| formula | case | method | remark | result |
|---|---|---|---|---|
| amorphous In-Ga-Zn-O (In:Ga:Zn = 1:1:4) | O atom (bonded to 2 In and 2 Zn; 3.31 Å from the defect) at an O vacancy (charge 0; the missing O was bonded to 1 In and 2 Zn; nearest metals Zn at 1.6 Å, Zn at 1.7 Å, In at 1.8 Å, Zn at 2.8 Å and In at 3.0 Å) | LAK on r2SCAN geometries | such values missed their lab check; a learned potential made the glass | oxygen-17 quadrupolar coupling C_Q -1.73 MHz |
| amorphous GaZnO_x (Ga/Zn = 5/1) | O atom (bonded to 3 Ga; 2.87 Å from the defect) at an O vacancy holding one H (charge +1; as H on metal; the missing O was bonded to 3 Ga; nearest metals Ga at 1.9 Å, Ga at 2.0 Å, Ga at 2.1 Å, Ga at 3.0 Å and Ga at 3.5 Å) | LAK on r2SCAN geometries | such values missed their lab check; a learned potential made the glass | oxygen-17 quadrupolar coupling C_Q 3.81 MHz |
| amorphous In-Zn oxide (In:Zn = 5:1) | O atom (bonded to 3 In and 1 Zn; 3.57 Å from the defect) at an O vacancy (charge +2; the missing O was bonded to 2 In and 1 Zn; nearest metals Zn at 2.3 Å, In at 2.3 Å, In at 2.5 Å, Zn at 3.0 Å and Zn at 3.1 Å) | HSE06 on r2SCAN geometries | such values missed their lab check; a learned potential made the glass; the sign means little, as η is near 1 | oxygen-17 quadrupolar coupling C_Q 3.25 MHz |
| amorphous In-Ga-Zn oxide (In:Ga:Zn = 3:2:1) | O atom (bonded to 2 In and 2 Zn; 3.32 Å from the defect) at interstitial H (charge -1; as H on metal; nearest metals In at 1.8 Å, In at 1.9 Å, Zn at 3.0 Å, In at 3.2 Å and Ga at 3.2 Å) | LAK on r2SCAN geometries | such values missed their lab check; a learned potential made the glass; usually not the lowest form at this charge; includes a lasting rearrangement of the glass | oxygen-17 quadrupolar coupling C_Q -2.35 MHz |
| amorphous GaZnO_x (Ga/Zn = 1/5) | O atom (bonded to 4 Zn; 3.21 Å from the defect) at an O vacancy (charge 0; the missing O was bonded to 4 Zn; nearest metals Zn at 1.3 Å, Zn at 1.7 Å, Zn at 1.8 Å, Zn at 2.9 Å and Zn at 3.5 Å) | r²SCAN | such values missed their lab check; a learned potential made the glass | oxygen-17 quadrupolar coupling C_Q 0.78 MHz; quadrupolar asymmetry parameter η_Q 0.83 |
| amorphous InGaO_x (In/Ga = 1/2) | O atom (bonded to 1 In and 2 Ga; 3.90 Å from the defect) at interstitial H (charge -1; as a hydroxyl; nearest metals Ga at 2.4 Å, In at 2.7 Å, Ga at 2.8 Å, Ga at 3.1 Å and Ga at 3.2 Å) | r²SCAN | such values missed their lab check; a learned potential made the glass; metals trap two of the electrons, and in HSE06 such forms are almost never as stable as charge +1; includes a lasting rearrangement of the glass | oxygen-17 quadrupolar coupling C_Q 6.01 MHz; quadrupolar asymmetry parameter η_Q 0.28 |
| amorphous InGaO_x (In/Ga = 2/1) | O atom (bonded to 3 In and 1 Ga; 2.94 Å from the defect) at interstitial H (charge +1; as a hydroxyl; nearest metals In at 2.6 Å, In at 2.6 Å, In at 2.8 Å, Ga at 2.8 Å and Ga at 3.0 Å) | r²SCAN | such values missed their lab check; a learned potential made the glass | oxygen-17 quadrupolar coupling C_Q -2.64 MHz; quadrupolar asymmetry parameter η_Q 0.87 |
| amorphous InGaO_x (In/Ga = 1/1) | O atom (bonded to 1 In and 2 Ga at 1.86 to 2.15 Å) (the higher in coupling of 2 such), defect-free, quenched sample 6 | r2SCAN with semicore states | such values missed their lab check; a learned potential made the glass | oxygen-17 quadrupolar coupling C_Q 5.26 MHz |
| amorphous In-Ga-Zn oxide (In:Ga:Zn = 4:1:1) | O atom (bonded to 2 In and 1 Ga; 3.77 Å from the defect) at interstitial H (charge -1; as a hydroxyl; nearest metals In at 2.6 Å, In at 2.7 Å, In at 2.7 Å, In at 3.0 Å and In at 3.1 Å) | r²SCAN | such values missed their lab check; a learned potential made the glass; it may ionize in a larger cell; metals trap two of the electrons, and in HSE06 such forms are almost never as stable as charge +1 | oxygen-17 quadrupolar coupling C_Q 5.40 MHz; quadrupolar asymmetry parameter η_Q 0.25 |
| amorphous In-Ga-Zn-O (In:Ga:Zn = 2:3:1) | O atom (bonded to 3 In; to 3 In and 1 Ga without the defect; 2.81 Å from the defect) at interstitial H (charge -1; as a hydroxyl; nearest metals Ga at 2.5 Å, In at 2.6 Å, In at 2.7 Å, In at 3.0 Å and In at 3.2 Å) | HSE06 on r2SCAN geometries | such values missed their lab check; a learned potential made the glass; it may ionize in a larger cell; metals trap two of the electrons, and in HSE06 such forms are almost never as stable as charge +1 | oxygen-17 quadrupolar coupling C_Q 3.98 MHz |
| amorphous GaZnO_x (Ga/Zn = 1/2) | O atom (bonded to 2 Ga and 2 Zn; 3.29 Å from the defect) at interstitial H (charge +1; as a hydroxyl; nearest metals Zn at 2.5 Å, Zn at 2.5 Å, Zn at 2.5 Å, Zn at 2.8 Å and Zn at 2.8 Å) | HSE06 on r2SCAN geometries | such values missed their lab check; a learned potential made the glass | oxygen-17 quadrupolar coupling C_Q 2.24 MHz |
| reduced-density amorphous InGaZnO4 (ρ = 5.24 g cm⁻³) | O atom (bonded to 1 Ga and 2 Zn; 3.21 Å from the defect) at interstitial H (charge +1; as a hydroxyl; nearest metals Ga at 2.4 Å, In at 2.6 Å, Zn at 2.7 Å, Ga at 2.9 Å and Zn at 3.4 Å) | HSE06 on r2SCAN geometries | such values missed their lab check; a learned potential made the glass | oxygen-17 quadrupolar coupling C_Q 4.85 MHz |
| amorphous In-Ga-Zn-O (In:Ga:Zn = 1:4:1) | O atom (bonded to 1 In and 2 Ga at 1.84 to 2.28 Å), defect-free, quenched sample 4 | LAK on r2SCAN geometries | such values missed their lab check; a learned potential made the glass | oxygen-17 quadrupolar coupling C_Q 4.80 MHz |
| amorphous GaZnO_x (Ga/Zn = 2/1) | O atom (bonded to 2 Ga and 1 Zn at 1.80 to 2.00 Å), defect-free, quenched sample 3 | LAK on r2SCAN geometries | such values missed their lab check; a learned potential made the glass | oxygen-17 quadrupolar coupling C_Q 5.60 MHz |
| amorphous InZnO_x (In/Zn = 2/1) | O atom (neighbours Zn at 1.94 Å (which has 4 O), Zn at 1.95 Å (4 O), In at 2.01 Å (5 O); 2.44 Å from the defect) at an O vacancy holding two H (charge 0; as two H on metals; the missing O was bonded to 1 In and 2 Zn; nearest metals Zn at 2.0 Å, In at 2.1 Å, Zn at 2.3 Å, In at 3.4 Å and In at 3.4 Å) | r²SCAN | such values missed their lab check; a learned potential made the glass | oxygen-17 quadrupolar coupling C_Q 5.34 MHz; quadrupolar asymmetry parameter η_Q 0.52 |
| amorphous InZnO_x (In/Zn = 1/3) | O atom (bonded to 1 In and 2 Zn; 3.47 Å from the defect) at an O vacancy holding one H (charge -1; as H on metal; the missing O was bonded to 1 In and 3 Zn; nearest metals Zn at 1.5 Å, Zn at 1.9 Å, In at 2.2 Å, Zn at 2.7 Å and Zn at 2.9 Å) | HSE06 on r2SCAN geometries | such values missed their lab check; a learned potential made the glass; it may ionize in a larger cell; metals trap two of the electrons, and in HSE06 such forms are almost never as stable as charge +1 | oxygen-17 quadrupolar coupling C_Q 4.57 MHz |